Relaxed structures from a DFT study of the reaction Al-O-H* + Zr(NMe2)4 → Al-O-Zr(NMe2)3* + HNMe2 (next cycle's ligand exchange; following O-H* + AlMe3 → O-AlMe2* + CH4 and then O-AlMe2* + H2O → O-AlMe(OH)* + CH4 and then O-AlMe(OH)* + H2O → O-Al(OH)2* + CH4; the grafted Al is bonded to one O and one OH of the surface) on α-cristobalite SiO2(101) with 4.9 single silanols per nm²

They can include metastable forms, forms that only their symmetry keeps from distorting, and reference structures, such as a clean host or a free molecule. Many lattices were held, and may come from another functional. Learned potentials proposed many of the starting structures, and made any amorphous part.

A slab (1 Al, 17 H, 66 O and 32 Si atoms), relaxed in r2SCAN+rVV10 with the first 40 atoms held:
116
Lattice="12.8567 0 0 -2.0524 12.6918 0 0 0 27.5" pbc="T T F"
H 7.08 2.814 6
H 3.353 5.987 6
H -0.375 9.16 6
H 8.755 12.333 6
H 1.73 0.184 6.474
H 10.859 3.357 6.474
H 7.132 6.53 6.474
H 3.405 9.703 6.474
O 5.86 1.102 7.332
O 2.133 4.275 7.332
O 11.262 7.448 7.332
O 7.535 10.621 7.332
Si 6.589 2.542 7.355
Si 2.862 5.715 7.355
Si -0.866 8.888 7.355
Si 8.264 12.061 7.355
Si 2.254 0.294 7.843
O 9.266 0.518 7.774
Si 11.383 3.467 7.843
O 5.539 3.691 7.774
Si 7.656 6.64 7.843
O 1.812 6.864 7.774
Si 3.929 9.813 7.843
O 10.942 10.037 7.774
O 0 2.816 7.898
O 9.129 5.989 7.898
O 5.402 9.162 7.898
O 1.675 12.335 7.898
Si 5.232 0.017 8.345
O 2.383 1.84 8.29
Si 1.505 3.19 8.345
O 11.512 5.013 8.29
Si 10.634 6.363 8.345
O 7.785 8.186 8.29
Si 6.907 9.536 8.345
O 4.058 11.358 8.29
O 7.806 2.577 8.414
O 4.078 5.75 8.414
O 0.351 8.923 8.414
O 9.48 12.096 8.414
Si 9.108 1.72 8.854
O 10.408 2.677 8.867
Si 5.378 4.893 8.855
O 6.68 5.85 8.865
Si 1.65 8.063 8.85
O 2.953 9.021 8.866
Si 10.783 11.237 8.857
O -0.776 12.197 8.865
O 5.22 0.678 9.818
O 1.519 3.844 9.816
O 10.652 7.01 9.822
O 6.92 10.183 9.826
O 1.452 7.452 10.331
O 8.935 1.148 10.362
O 5.194 4.322 10.355
O 10.61 10.655 10.355
O 0.058 2.2 11.248
O 9.171 5.373 11.241
O 5.448 8.538 11.248
Si 4.521 0.466 11.256
Si 0.842 3.62 11.258
Si 9.97 6.783 11.261
Si 6.255 9.938 11.269
O 1.698 11.739 11.254
O 3.541 1.69 11.617
O -0.183 4.831 11.571
O 8.961 8.003 11.583
O 5.237 11.156 11.614
Si 9.415 1.387 11.894
Si 5.653 4.548 11.895
Si 1.923 7.703 11.861
Si 11.084 10.881 11.893
O 3.391 7.084 12.126
O 10.875 0.783 12.19
O 7.124 3.937 12.16
O 2.058 9.275 12.165
O -0.311 10.271 12.177
O -1.667 12.454 12.234
O 9.503 2.952 12.258
O 5.784 6.12 12.251
O 5.729 0.493 12.35
Si 12.437 1.149 12.395
O 1.995 3.67 12.385
Si 8.669 4.33 12.384
O 11.122 6.802 12.398
Si 4.93 7.483 12.376
O 7.408 9.974 12.402
Si 1.248 10.659 12.399
Si -0.404 5.941 12.733
Si 8.741 9.114 12.745
Si 5 12.345 12.666
O 8.342 0.594 12.837
Si 3.307 2.805 12.789
O 4.597 3.788 12.848
O 0.864 6.943 12.825
O 10.006 10.115 12.834
O 8.914 5.008 13.847
O 5.135 8.166 13.843
O 1.621 11.253 13.826
O -0.147 1.811 13.856
O -0.751 5.211 14.148
O 4.564 11.643 14.133
H 0.776 1.788 14.162
O 2.93 2.139 14.201
H 9.827 4.967 14.17
H 6.03 8.11 14.205
O 8.394 8.386 14.159
H -0.315 4.372 14.339
H 8.785 7.52 14.326
H 5.042 10.862 14.457
H 3.585 1.57 14.699
Al 2.823 11.646 14.988
O 4.641 0.605 15.45
O 3.273 10.531 16.194
H 5.011 0.96 16.259
H 2.937 9.639 16.263

A slab (1 Al, 6 C, 34 H, 3 N, 66 O, 32 Si and 1 Zr atoms), relaxed in r2SCAN+rVV10 with the first 40 atoms held:
143
Lattice="12.8567 0 0 -2.0524 12.6918 0 0 0 27.5" pbc="T T F"
H 7.08 2.814 6
H 3.353 5.987 6
H -0.375 9.16 6
H 8.755 12.333 6
H 1.73 0.184 6.474
H 10.859 3.357 6.474
H 7.132 6.53 6.474
H 3.405 9.703 6.474
O 5.86 1.102 7.332
O 2.133 4.275 7.332
O 11.262 7.448 7.332
O 7.535 10.621 7.332
Si 6.589 2.542 7.355
Si 2.862 5.715 7.355
Si -0.866 8.888 7.355
Si 8.264 12.061 7.355
Si 2.254 0.294 7.843
O 9.266 0.518 7.774
Si 11.383 3.467 7.843
O 5.539 3.691 7.774
Si 7.656 6.64 7.843
O 1.812 6.864 7.774
Si 3.929 9.813 7.843
O 10.942 10.037 7.774
O 0 2.816 7.898
O 9.129 5.989 7.898
O 5.402 9.162 7.898
O 1.675 12.335 7.898
Si 5.232 0.017 8.345
O 2.383 1.84 8.29
Si 1.505 3.19 8.345
O 11.512 5.013 8.29
Si 10.634 6.363 8.345
O 7.785 8.186 8.29
Si 6.907 9.536 8.345
O 4.058 11.358 8.29
O 7.806 2.577 8.414
O 4.078 5.75 8.414
O 0.351 8.923 8.414
O 9.48 12.096 8.414
Si 9.107 1.721 8.856
O 10.409 2.675 8.867
Si 5.378 4.901 8.867
O 6.687 5.845 8.862
Si 1.644 8.061 8.85
O 2.952 9.015 8.866
Si 10.783 11.238 8.854
O -0.776 12.198 8.864
O 5.223 0.674 9.818
O 1.535 3.825 9.826
O 10.661 7.012 9.817
O 6.956 10.123 9.845
O 1.388 7.447 10.318
O 8.923 1.161 10.368
O 5.191 4.428 10.405
O 10.604 10.662 10.352
O 0.035 2.182 11.228
O 9.165 5.364 11.218
Si 9.962 6.776 11.241
O 1.713 11.705 11.237
Si 4.53 0.435 11.253
Si 0.844 3.587 11.258
O 5.436 8.515 11.326
Si 6.271 9.889 11.281
O 5.283 11.157 11.522
O 3.546 1.653 11.622
O -0.179 4.803 11.562
O 8.953 7.997 11.555
Si 1.888 7.669 11.842
Si 9.381 1.391 11.908
Si 11.079 10.886 11.887
Si 5.607 4.638 11.963
O 3.345 7.019 12.031
O 10.848 0.802 12.202
O 7.088 4.035 12.217
O 2.039 9.239 12.159
O -0.317 10.274 12.162
O -1.686 12.457 12.245
O 5.741 0.457 12.343
O 9.435 2.956 12.294
Si 12.414 1.149 12.389
O 1.974 3.587 12.414
Si 8.647 4.363 12.391
O 11.104 6.78 12.386
O 7.407 9.931 12.441
Si 1.248 10.633 12.386
O 5.685 6.17 12.484
Si 4.807 7.555 12.503
Si 5.01 12.292 12.619
Si -0.428 5.912 12.715
Si 8.765 9.09 12.738
O 8.324 0.57 12.844
Si 3.316 2.757 12.798
O 0.829 6.919 12.821
O 10.002 10.122 12.824
O 4.575 3.773 12.858
O -0.169 1.83 13.846
O 8.944 5.08 13.834
O 1.624 11.227 13.811
O 4.81 8.343 13.894
H 4.866 10.473 13.969
O 4.602 11.422 14.002
H 9.872 5.041 14.12
O -0.801 5.159 14.117
H 8.745 7.351 14.125
H 0.744 1.773 14.169
O 2.998 2.073 14.223
O 8.592 8.306 14.157
H -0.399 4.296 14.279
H 2.235 5.288 14.35
H 3.652 1.484 14.678
H 3.931 5.426 14.8
Al 2.904 11.462 14.936
C 2.91 5.537 15.182
H 6.777 8.348 15.199
H 6.179 6.116 15.273
O 4.775 0.405 15.476
H 0.572 6.896 15.517
N 2.684 6.869 15.679
O 3.325 10.148 15.943
H 2.765 4.773 15.966
Zr 4.053 8.345 15.967
N 6.392 8.046 16.095
H 5.248 0.763 16.227
H 7.669 6.338 16.204
C 6.603 6.589 16.164
C 1.367 7.05 16.257
H 1.262 8.062 16.661
H 8.213 8.591 17.036
H 6.115 6.196 17.06
H 1.194 6.343 17.087
H 6.921 9.811 17.116
C 7.134 8.741 17.157
N 4.069 8.089 18.045
H 3.62 6.04 18.077
H 6.814 8.359 18.126
H 4.458 10.122 18.419
C 3.861 6.855 18.766
C 4.311 9.182 18.961
H 4.749 6.551 19.352
H 3.03 6.942 19.487
H 5.198 9.017 19.601
H 3.457 9.327 19.644

A slab (1 Al, 6 C, 34 H, 3 N, 66 O, 32 Si and 1 Zr atoms), relaxed in r2SCAN+rVV10 with the first 40 atoms held:
143
Lattice="12.8567 0 0 -2.0524 12.6918 0 0 0 27.5" pbc="T T F"
H 7.08 2.814 6
H 3.353 5.987 6
H -0.375 9.16 6
H 8.755 12.333 6
H 1.73 0.184 6.474
H 10.859 3.357 6.474
H 7.132 6.53 6.474
H 3.405 9.703 6.474
O 5.86 1.102 7.332
O 2.133 4.275 7.332
O 11.262 7.448 7.332
O 7.535 10.621 7.332
Si 6.589 2.542 7.355
Si 2.862 5.715 7.355
Si -0.866 8.888 7.355
Si 8.264 12.061 7.355
Si 2.254 0.294 7.843
O 9.266 0.518 7.774
Si 11.383 3.467 7.843
O 5.539 3.691 7.774
Si 7.656 6.64 7.843
O 1.812 6.864 7.774
Si 3.929 9.813 7.843
O 10.942 10.037 7.774
O 0 2.816 7.898
O 9.129 5.989 7.898
O 5.402 9.162 7.898
O 1.675 12.335 7.898
Si 5.232 0.017 8.345
O 2.383 1.84 8.29
Si 1.505 3.19 8.345
O 11.512 5.013 8.29
Si 10.634 6.363 8.345
O 7.785 8.186 8.29
Si 6.907 9.536 8.345
O 4.058 11.358 8.29
O 7.806 2.577 8.414
O 4.078 5.75 8.414
O 0.351 8.923 8.414
O 9.48 12.096 8.414
Si 1.644 8.064 8.842
Si 9.104 1.716 8.865
O 10.408 2.673 8.866
Si 5.377 4.895 8.857
O 6.683 5.847 8.866
O 2.956 9.01 8.87
Si 10.783 11.24 8.854
O -0.774 12.198 8.864
O 5.223 0.689 9.807
O 1.559 3.829 9.822
O 10.665 6.986 9.834
O 6.962 10.163 9.831
O 1.375 7.459 10.315
O 8.919 1.156 10.376
O 5.172 4.378 10.378
O 10.616 10.67 10.357
O 0.093 2.138 11.202
O 5.489 8.514 11.236
O 1.796 11.679 11.244
Si 4.602 0.422 11.272
Si 0.881 3.552 11.25
O 9.228 5.301 11.252
Si 10.007 6.724 11.277
Si 6.309 9.921 11.281
O -0.158 4.754 11.56
O 8.994 7.927 11.626
O 5.295 11.122 11.616
O 3.58 1.614 11.66
Si 1.908 7.659 11.822
Si 9.379 1.331 11.926
Si 5.63 4.565 11.92
Si -1.741 10.874 11.887
O 3.378 7 11.96
O 7.106 3.957 12.141
O -0.267 10.27 12.129
O 10.877 0.769 12.154
O 2.073 9.209 12.211
O 5.821 0.474 12.324
O 9.456 2.897 12.336
Si 4.876 7.487 12.32
O -1.655 12.438 12.286
Si 12.43 1.128 12.368
O 2.008 3.581 12.406
Si 8.655 4.294 12.392
O 5.735 6.122 12.382
O 11.17 6.72 12.41
O 7.458 9.877 12.418
Si 1.296 10.632 12.393
Si -0.36 5.854 12.724
Si 3.336 2.734 12.812
O 0.903 6.869 12.83
Si 8.813 9.06 12.779
O 10.06 10.088 12.829
Si 5.012 12.225 12.784
O 8.372 0.503 12.883
O 4.591 3.769 12.867
O -0.172 1.863 13.81
O 4.901 8.193 13.8
O 1.631 11.218 13.829
O 8.837 5.013 13.852
H 4.9 9.162 13.869
H 0.74 1.802 14.141
O -0.613 5.089 14.147
O 4.575 11.47 14.128
H -0.43 4.137 14.151
H 9.746 5.049 14.181
H 8.462 7.42 14.231
O 8.7 8.355 14.235
O 2.994 2.106 14.253
H -1.062 8.471 14.541
H 3.635 1.482 14.713
Al 2.977 11.565 14.891
H 3.659 7.434 14.991
H -0.326 10.029 14.967
H 3.358 5.071 15.122
H 1.788 5.911 15.069
C -0.763 9.117 15.378
O 4.68 0.489 15.474
C 2.692 5.756 15.659
H 5.359 0.987 15.931
N 3.362 7.053 15.9
H 11.178 9.379 15.926
H 5.288 6.18 16.128
H -0.682 6.525 16.115
O 2.964 10.318 16.128
N 0.194 8.451 16.243
H 2.425 5.301 16.615
C 4.625 6.876 16.651
H 5.135 7.838 16.737
Zr 2.107 8.773 16.797
C -0.347 7.253 16.865
H 0.421 6.746 17.475
H -1.189 7.482 17.534
H 4.404 6.492 17.649
H 4.219 9.654 18.485
N 2.417 8.602 18.814
C 3.639 9.22 19.308
H 0.666 7.679 19.527
H 4.279 8.49 19.826
C 1.602 8.102 19.9
H 3.42 10.032 20.017
H 2.126 7.321 20.472
H 1.346 8.906 20.607

A slab (1 Al, 6 C, 34 H, 3 N, 66 O, 32 Si and 1 Zr atoms), relaxed in r2SCAN+rVV10 with the first 40 atoms held:
143
Lattice="12.8567 0 0 -2.0524 12.6918 0 0 0 27.5" pbc="T T F"
H 7.08 2.814 6
H 3.353 5.987 6
H -0.375 9.16 6
H 8.755 12.333 6
H 1.73 0.184 6.474
H 10.859 3.357 6.474
H 7.132 6.53 6.474
H 3.405 9.703 6.474
O 5.86 1.102 7.332
O 2.133 4.275 7.332
O 11.262 7.448 7.332
O 7.535 10.621 7.332
Si 6.589 2.542 7.355
Si 2.862 5.715 7.355
Si -0.866 8.888 7.355
Si 8.264 12.061 7.355
Si 2.254 0.294 7.843
O 9.266 0.518 7.774
Si 11.383 3.467 7.843
O 5.539 3.691 7.774
Si 7.656 6.64 7.843
O 1.812 6.864 7.774
Si 3.929 9.813 7.843
O 10.942 10.037 7.774
O 0 2.816 7.898
O 9.129 5.989 7.898
O 5.402 9.162 7.898
O 1.675 12.335 7.898
Si 5.232 0.017 8.345
O 2.383 1.84 8.29
Si 1.505 3.19 8.345
O 11.512 5.013 8.29
Si 10.634 6.363 8.345
O 7.785 8.186 8.29
Si 6.907 9.536 8.345
O 4.058 11.358 8.29
O 7.806 2.577 8.414
O 4.078 5.75 8.414
O 0.351 8.923 8.414
O 9.48 12.096 8.414
Si 1.643 8.062 8.843
Si 9.104 1.717 8.866
O 10.409 2.672 8.868
Si 5.379 4.9 8.859
O 6.686 5.848 8.867
O 2.955 9.008 8.871
Si 10.782 11.239 8.855
O -0.775 12.197 8.865
O 5.225 0.684 9.809
O 1.554 3.806 9.839
O 10.66 6.997 9.826
O 6.983 10.142 9.834
O 1.373 7.428 10.306
O 8.904 1.173 10.38
O 5.182 4.436 10.4
O 10.595 10.672 10.355
O 0.06 2.144 11.23
O 9.209 5.315 11.242
O 1.74 11.7 11.229
Si 4.578 0.424 11.263
Si 0.871 3.545 11.274
Si 9.983 6.741 11.26
O 5.425 8.562 11.258
Si 6.292 9.947 11.268
O 5.31 11.191 11.52
O 3.582 1.644 11.635
O -0.15 4.763 11.582
O 8.956 7.94 11.588
Si 1.863 7.666 11.822
Si 9.345 1.351 11.934
Si 11.077 10.87 11.893
Si 5.608 4.634 11.95
O 3.336 7.009 12.016
O 2.04 9.224 12.142
O -0.308 10.266 12.129
O 10.836 0.782 12.169
O 7.081 4.044 12.21
O 5.783 0.47 12.333
O 9.41 2.917 12.35
O -1.7 12.435 12.295
Si 12.391 1.126 12.386
Si 8.648 4.334 12.413
O 11.143 6.747 12.389
Si 4.817 7.554 12.354
O 7.411 9.875 12.433
Si 1.254 10.636 12.375
O 1.985 3.542 12.452
O 5.682 6.19 12.459
Si -0.401 5.872 12.731
Si 4.993 12.226 12.74
Si 3.348 2.727 12.817
O 0.865 6.885 12.839
Si 8.772 9.049 12.765
O 10.009 10.085 12.821
O 8.33 0.526 12.888
O 4.552 3.825 12.865
O -0.227 1.845 13.838
O 4.782 8.354 13.808
H 4.833 9.336 13.756
O 1.616 11.197 13.805
O 8.884 5.071 13.856
O 4.583 11.36 14.021
O -0.724 5.119 14.144
H 0.663 1.736 14.203
H -0.486 4.182 14.191
H 9.802 5.088 14.165
H 8.547 7.339 14.169
O 8.641 8.3 14.196
O 3.104 2.066 14.266
H 3.533 6.085 14.282
H 3.709 1.395 14.685
Al 2.996 11.355 14.858
H 2.052 4.582 15.306
H 5.574 5.55 15.342
N 3.532 6.111 15.302
H 1.424 6.246 15.408
H 4.44 4.185 15.484
O 4.724 0.237 15.558
C 2.222 5.578 15.732
C 4.622 5.226 15.77
O 3.187 9.91 15.825
H 7.528 9.805 15.893
H 5.931 10.559 16.018
H 5.342 0.635 16.173
Zr 4.079 8.272 16.207
C 6.628 9.879 16.517
H 7.876 7.559 16.685
N 6.026 8.564 16.707
H 2.214 5.513 16.82
H 4.67 5.285 16.861
C 6.967 7.638 17.299
H 6.54 6.634 17.39
H 1.365 8.577 17.357
H 6.914 10.327 17.48
N 3.177 7.685 17.954
C 1.781 8.004 18.192
H 1.167 7.098 18.325
H 7.275 7.961 18.306
H 4.819 6.785 18.912
C 3.754 6.972 19.071
H 1.663 8.612 19.102
H 3.258 6.001 19.244
H 3.659 7.549 20.005

A slab (1 Al, 6 C, 34 H, 3 N, 66 O, 32 Si and 1 Zr atoms), relaxed in r2SCAN+rVV10 with the first 40 atoms held:
143
Lattice="12.8567 0 0 -2.0524 12.6918 0 0 0 27.5" pbc="T T F"
H 7.08 2.814 6
H 3.353 5.987 6
H -0.375 9.16 6
H 8.755 12.333 6
H 1.73 0.184 6.474
H 10.859 3.357 6.474
H 7.132 6.53 6.474
H 3.405 9.703 6.474
O 5.86 1.102 7.332
O 2.133 4.275 7.332
O 11.262 7.448 7.332
O 7.535 10.621 7.332
Si 6.589 2.542 7.355
Si 2.862 5.715 7.355
Si -0.866 8.888 7.355
Si 8.264 12.061 7.355
Si 2.254 0.294 7.843
O 9.266 0.518 7.774
Si 11.383 3.467 7.843
O 5.539 3.691 7.774
Si 7.656 6.64 7.843
O 1.812 6.864 7.774
Si 3.929 9.813 7.843
O 10.942 10.037 7.774
O 0 2.816 7.898
O 9.129 5.989 7.898
O 5.402 9.162 7.898
O 1.675 12.335 7.898
Si 5.232 0.017 8.345
O 2.383 1.84 8.29
Si 1.505 3.19 8.345
O 11.512 5.013 8.29
Si 10.634 6.363 8.345
O 7.785 8.186 8.29
Si 6.907 9.536 8.345
O 4.058 11.358 8.29
O 7.806 2.577 8.414
O 4.078 5.75 8.414
O 0.351 8.923 8.414
O 9.48 12.096 8.414
Si 1.644 8.064 8.842
Si 9.104 1.716 8.865
O 10.407 2.674 8.866
Si 5.377 4.895 8.857
O 6.682 5.847 8.866
O 2.956 9.01 8.87
Si 10.783 11.24 8.854
O -0.774 12.198 8.864
O 5.222 0.691 9.806
O 1.558 3.829 9.822
O 10.664 6.988 9.833
O 6.958 10.161 9.831
O 1.379 7.457 10.315
O 8.921 1.156 10.375
O 5.171 4.376 10.376
O 10.613 10.669 10.356
O 0.088 2.142 11.203
O 5.482 8.518 11.246
O 1.795 11.679 11.237
Si 4.598 0.424 11.269
Si 0.879 3.555 11.251
O 9.225 5.305 11.25
Si 10.004 6.727 11.277
Si 6.306 9.924 11.283
O -0.158 4.759 11.559
O 8.991 7.931 11.626
O 5.295 11.129 11.613
O 3.573 1.613 11.66
Si 1.907 7.661 11.823
Si 9.38 1.333 11.926
Si 5.63 4.561 11.918
Si -1.742 10.875 11.885
O 3.377 7 11.97
O 7.106 3.954 12.135
O -0.269 10.27 12.125
O 10.876 0.77 12.158
O 2.073 9.211 12.206
O 5.817 0.478 12.322
O 9.459 2.9 12.331
Si 4.877 7.484 12.325
O -1.654 12.44 12.28
Si 12.43 1.129 12.37
O 2.008 3.583 12.405
Si 8.654 4.294 12.39
O 5.736 6.119 12.378
O 11.166 6.722 12.41
O 7.456 9.881 12.418
Si 1.294 10.633 12.388
Si -0.362 5.858 12.724
Si 3.334 2.733 12.812
O 0.898 6.875 12.83
Si 8.812 9.064 12.779
O 10.059 10.091 12.829
Si 5.009 12.23 12.782
O 8.368 0.509 12.883
O 4.592 3.765 12.865
O -0.17 1.861 13.813
O 4.909 8.178 13.812
O 1.626 11.222 13.822
O 8.83 5.011 13.851
H 4.906 9.147 13.885
H 0.743 1.803 14.141
O -0.614 5.094 14.147
O 4.571 11.475 14.124
H -0.431 4.142 14.152
H 9.738 5.058 14.179
H 8.438 7.434 14.238
O 8.702 8.362 14.237
O 2.991 2.108 14.255
H -1.061 8.417 14.552
H 3.629 1.483 14.716
H -0.332 9.986 14.946
Al 2.972 11.565 14.885
H 1.781 5.917 15.04
H 3.671 7.415 15.002
H 3.339 5.056 15.105
C -0.762 9.079 15.376
O 4.675 0.488 15.473
C 2.674 5.744 15.639
H 5.368 0.989 15.906
N 3.356 7.031 15.904
H 11.181 9.346 15.923
H -0.65 6.498 16.146
O 2.959 10.308 16.112
H 5.27 6.136 16.15
N 0.203 8.434 16.248
H 2.388 5.282 16.587
C 4.603 6.829 16.675
H 5.12 7.785 16.789
Zr 2.115 8.765 16.798
C -0.322 7.239 16.886
H 0.455 6.748 17.498
H -1.164 7.466 17.557
H 4.36 6.429 17.66
H 4.17 9.794 18.462
N 2.469 8.591 18.81
C 3.649 9.299 19.288
H 0.84 7.484 19.553
H 4.359 8.614 19.776
C 1.741 7.99 19.907
H 3.383 10.076 20.02
H 2.359 7.251 20.44
H 1.432 8.746 20.645

A slab (1 Al, 6 C, 34 H, 3 N, 66 O, 32 Si and 1 Zr atoms), relaxed in r2SCAN+rVV10 with the first 40 atoms held:
143
Lattice="12.8567 0 0 -2.0524 12.6918 0 0 0 27.5" pbc="T T F"
H 7.08 2.814 6
H 3.353 5.987 6
H -0.375 9.16 6
H 8.755 12.333 6
H 1.73 0.184 6.474
H 10.859 3.357 6.474
H 7.132 6.53 6.474
H 3.405 9.703 6.474
O 5.86 1.102 7.332
O 2.133 4.275 7.332
O 11.262 7.448 7.332
O 7.535 10.621 7.332
Si 6.589 2.542 7.355
Si 2.862 5.715 7.355
Si -0.866 8.888 7.355
Si 8.264 12.061 7.355
Si 2.254 0.294 7.843
O 9.266 0.518 7.774
Si 11.383 3.467 7.843
O 5.539 3.691 7.774
Si 7.656 6.64 7.843
O 1.812 6.864 7.774
Si 3.929 9.813 7.843
O 10.942 10.037 7.774
O 0 2.816 7.898
O 9.129 5.989 7.898
O 5.402 9.162 7.898
O 1.675 12.335 7.898
Si 5.232 0.017 8.345
O 2.383 1.84 8.29
Si 1.505 3.19 8.345
O 11.512 5.013 8.29
Si 10.634 6.363 8.345
O 7.785 8.186 8.29
Si 6.907 9.536 8.345
O 4.058 11.358 8.29
O 7.806 2.577 8.414
O 4.078 5.75 8.414
O 0.351 8.923 8.414
O 9.48 12.096 8.414
Si 10.773 11.237 8.848
Si 9.11 1.721 8.852
O 10.41 2.679 8.866
Si 5.378 4.892 8.853
O 6.681 5.847 8.866
Si 1.65 8.067 8.856
O 2.956 9.018 8.866
O -0.774 12.185 8.87
O 5.242 0.633 9.843
O 1.554 3.834 9.817
O 10.682 7.007 9.821
O 6.924 10.158 9.837
O 5.188 4.308 10.348
O 10.488 10.666 10.332
O 8.95 1.154 10.357
O 1.448 7.509 10.361
O 0.161 2.087 11.206
Si 0.898 3.531 11.25
O 9.213 5.308 11.181
Si 10.009 6.718 11.25
Si 4.612 0.365 11.309
O 5.493 8.492 11.28
Si 6.29 9.901 11.297
O 1.784 11.634 11.27
O -0.17 4.7 11.577
O 8.987 7.911 11.607
O 3.604 1.569 11.697
O 5.288 11.106 11.673
Si 11.049 10.814 11.84
Si 9.441 1.368 11.886
Si 5.674 4.512 11.88
Si 1.919 7.683 11.903
O -0.345 10.151 11.906
O 10.914 0.763 12.144
O 7.153 3.905 12.112
O 3.397 7.073 12.113
O 9.552 2.934 12.277
Si 8.694 4.297 12.343
O 5.785 6.075 12.263
O -1.655 12.362 12.277
O 5.791 0.359 12.422
Si 12.477 1.081 12.366
O 2.047 3.585 12.377
O 11.16 6.691 12.387
Si 4.937 7.445 12.392
O 1.991 9.228 12.368
O 7.465 9.893 12.411
Si 1.14 10.615 12.365
Si -0.372 5.822 12.723
O 8.388 0.599 12.832
Si 3.362 2.736 12.805
O 4.647 3.724 12.845
O 0.891 6.824 12.823
Si 8.78 9.024 12.765
O 10.052 10.022 12.847
Si 5.098 12.251 12.803
O -0.109 1.791 13.815
O 8.914 5.034 13.791
O 1.101 11.321 13.792
O 5.087 8.075 13.884
H 0.82 1.792 14.104
H 9.82 4.98 14.128
O -0.694 5.073 14.143
H -0.407 4.151 14.206
H 8.653 7.323 14.195
H 5.984 8.261 14.187
O 8.509 8.28 14.189
O 2.987 2.15 14.26
O 5.003 11.669 14.308
H -0.376 8.989 14.379
H 4.469 10.894 14.558
H 3.673 1.598 14.733
H -1.075 7.409 14.772
H 5.599 0.651 15.166
C -0.808 8.387 15.182
Al 1.968 11.635 15.242
O 4.683 0.532 15.437
H 11.111 8.862 15.504
O 2.941 10.206 15.604
H -0.935 11.012 15.635
N 0.115 8.244 16.29
H -0.898 12.547 16.512
C -0.629 11.484 16.569
H -0.518 6.302 16.822
Zr 1.779 9.273 16.838
N 0.82 11.336 16.77
C -0.389 7.296 17.271
H -1.2 11.036 17.393
H 11.497 7.611 17.684
H 3.061 0.496 17.8
C 1.242 12.125 17.943
H 4.287 10.055 17.98
H 0.315 7.179 18.106
H 2.323 12.047 18.092
N 2.583 9.038 18.708
C 3.898 9.632 18.913
H 0.739 11.775 18.853
H 4.623 8.886 19.268
H 3.86 10.438 19.662
H 1.066 8.075 19.812
C 2.082 8.459 19.936
H 2.718 7.631 20.285
H 2.053 9.209 20.741
